| Crystal | Space group | System | Functional | Remark | Result |
|---|---|---|---|---|---|
| Σ35 (513)[11-2] symmetric tilt grain boundary in rock-salt TiC | - | - | DFT-r2SCAN | not checked against measurements | work of decohesion to relaxed, pristine free surfaces 5.17 J m⁻²; bulk cleavage energy on the grain boundary planes 7.52 J m⁻² |
| quartz (SiO$_{2}$) | P3$_{2}$21 | C replacing O, spin magnetic moments of 0 and 1 μB in charge states +2 and +1, respectively | DD-r2SCAN | one charge is never the lowest (negative U); such barriers missed their lab check, and real ones can be far lower | classical barrier to hole trapping by the defect in charge state +1, from configuration-coordinate curves 0.71 eV; Marcus barrier for hole capture in charge state +1 0.64 eV |
| gas-phase reaction Sb(NHtBu)3 → Sb(NH2)(NHtBu)2 + Me2C=CH2 | - | - | PBE0-D3(BJ) | not checked against measurements | ΔH^‡(298 K), single step 262.2 kJ mol⁻¹; single-step entropy of the transition state relative to the reactants at 298 K and 1 bar -2 J/(mol K) |
| an extra Li atom in hydrogenated amorphous silicon nitride (SiN:H) with 20% H | - | charge 0, mean over cells | DFT-r2SCAN | the glass is a bond-switching model; charge or spin leaves the guest in some cells; the guest binds to a flaw of the glass in some cells | q$_{Bader}$(Li) at the starting point of migration 0.91 e; net spin moment at the initial site of the migration path 1 μB; shortest interatomic distance to Li in the initial state of migration 2.01 Å; strain energy of the glass in the initial state of migration 2.34 eV |
| gas-phase reaction Mo(iPr)Cl5 → MoCl5 + iPr | - | - | PBE0-D3(BJ) | - | ΔH$_{diss}$(298 K) of the bond 45.4 kJ mol⁻¹; reaction entropy at 298 K and 1 bar 204 J/(mol K) |
| Ge(100)-p(2×2) + 0.8 HCl/nm², adsorbed on the bare buckled-dimer surface | - | surface unit cell of 1.28 nm² | r2SCAN+rVV10 | from a provisional projection | mean ICOHP of the intact Ge–Ge back bonds before modification, for surface Ge bonded to 1 Cl of the added atoms -4.59 eV; ICOHP_avg,after of retained Ge–Ge back bonds for surface Ge coordinated by 1 added Cl -4.97 eV |
| F⁻-induced Si–O bond scission of Si(OH)$_{3}$-OH in water | - | 3 additional explicit water molecules, 1 M etchant, associative mechanism | r2SCAN-D4/SMD//B3LYP-D4 | this method missed its lab check; the change with temperature is unreliable | log10 k (Eyring, per bond, k in s⁻¹, 80 °C, 1 M etchant) 1.9 |
| reaction MoCp(NO)* → Mo(Cp)* + NO* on Mo(110) | - | - | harmonic transition-state theory on RPBE//rev-vdW-DF2 | only an estimate, as no saddle converged | decadic logarithm of the forward rate coefficient in s⁻¹ at 200 °C 4.1; decadic logarithm of the forward rate coefficient in s⁻¹ at 300 °C 5.7; decadic logarithm of the forward rate coefficient in s⁻¹ at 400 °C 6.9; 300 °C reverse rate constant per site at unit coverages, log10(k/s⁻¹) 10.4 |
| ZrHF⁺ + F + 2e⁻ channel in electron ionization of gaseous ZrHF$_{2}$ | - | - | ωB97M-V//ωB97X-D3(BJ) | not checked against measurements | minimum energy thermochemically required for the reaction at 0 K 13.88 eV |
| precursor complex in the gas-phase ligand metathesis of Al(CH$_{3}$)$_{2}$Cl with AlH$_{3}$ giving AlH(CH$_{3}$)$_{2}$ and AlH$_{2}$Cl | - | 2S+1 = 1 | r2SCAN-D4//ωB97X-D3(BJ) | not checked against measurements | enthalpy at 298 K with respect to the infinitely separated reactants -118.9 kJ mol⁻¹ |
| the gas-phase dissociative electron attachment e⁻ + GaH2(PH3) → GaH2⁻ + PH3 | - | - | PBE0-D3(BJ)//ωB97X-D3(BJ) | not checked against measurements | minimum energy thermochemically required for the reaction at 0 K -0.57 eV |
| polar orthorhombic (Pca21) Hf0.5Zr0.5O2 with La on 3.12% of the cation sites, Sc on 3.12% of the cation sites and compensating vacancies on 1.56% of the O sites | - | stress-free, one quasi-random Hf15Zr15LaScO63 cell | r2SCAN+rVV10 | - | mean Z* of La 4.25 e; mean Z* of Hf 5.23 e; mean Z* of Zr 5.31 e; mean Z* of Sc 4.04 e; mean Z* of O -2.64 e |